Task: estimate the r2SCAN meta-GGA result for Ag diffusion via vacancies in Al1 Os1 in Pm-3m, no. 221 (on the Al sublattice, in a pair with one Al vacancy) (remark: in the lowest pair an atom of Os has filled the Al vacancy and left its own site empty).
Answer: Q_Bader(Ag), lowest-energy state -0.16 e, magnetic moment of Ag in the lowest-energy state 0 μB, defect-induced volume change upon relaxation, lowest-energy state 2.2 Å³, d_min(Ag-Os) in the lowest-energy configuration 2.62 Å and d_min(Ag-Al) in the lowest-energy configuration 2.82 Å

Task: estimate the r2SCAN meta-GGA result for brittle cleavage along a (0001) sheet of Ag solutes occupying Ru lattice sites in Ru in P6_3/mmc, no. 194 (Γ_Ag = 3.95 nm⁻² (1 per 4 primitive 2D cells), cell charge q = 0, cut between atomic planes spaced by 2.13 Å, post-cleavage state with Ag on the geometry-optimized surface).
Answer: partial charge on silver from Bader analysis -0.10 e, minimum Ag-Ru distance 2.739 Å and height h_Ag above the highest host surface atom 0.43 Å

Q: What does r2SCAN meta-GGA give for interstitial Ag in Ta4N3 in I4/mmm (vacancy-ordered rock-salt structure)?
A: The partial charge on silver from Bader analysis is -1.03 e, the atomic magnetic moment of silver is 0 μB, the relaxation volume is 17.2 Å³, the minimum Ag-Ta distance is 2.42 Å and the minimum Ag-N distance is 3.06 Å.

Q: What does r2SCAN meta-GGA give for Ag diffusion via vacancies in N1 V1 in P-6m2, no. 187 (on the N sublattice, in a pair with one N vacancy)?
A: The q_Bader(Ag) at the transition state is -0.64 e, the Ag magnetic moment at the saddle point is 0 μB, the V_rel (saddle point) is 18.6 Å³, the d_min(Ag-V) at the TS is 2.25 Å and the d_min(Ag-N) at the TS is 2.62 Å.

Task: estimate the r2SCAN meta-GGA result for Ag on Sc's site in ScAl in Pm-3m.
Answer: partial charge on silver from Bader analysis -1.10 e, atomic magnetic moment of silver 0 μB, relaxation volume -4.5 Å³, minimum Ag-Al distance 2.80 Å and minimum Ag-Sc distance 3.35 Å

Q: What does r2SCAN meta-GGA give for Ag diffusing interstitially in Ni3 Si1 in Pm-3m, no. 221?
A: The Q_Bader(Ag), lowest-energy state is -0.12 e, the magnetic moment of Ag in the lowest-energy state is 0 μB, the defect-induced volume change upon relaxation, lowest-energy state is 25.6 Å³, the d_min(Ag-Ni) in the lowest-energy configuration is 2.54 Å and the d_min(Ag-Si) in the lowest-energy configuration is 2.62 Å.

Q: What does r2SCAN meta-GGA give for an extra Ag atom in organosilicate glass (SiCOH) with one methyl group to three Si (charge 0, mean over cells) (remark: the glass is a bond-switching model)?
A: The Ag Bader charge, transition-state configuration of migration is 0.10 e, the total spin magnetic moment at the top of the migration barrier is 1 μB, the minimum Ag–neighbour separation at the saddle point of the migration path is 2.44 Å and the E_strain of the glass (transition state of migration) is 0.18 eV.

Q: What does r2SCAN meta-GGA give for Ag on O's site in IrO2 in P42/mnm?
A: The partial charge on silver from Bader analysis is 0.39 e, the atomic magnetic moment of silver is 0 μB, the relaxation volume is 11.5 Å³, the minimum Ag-O distance is 2.25 Å and the minimum Ag-Ir distance is 2.34 Å.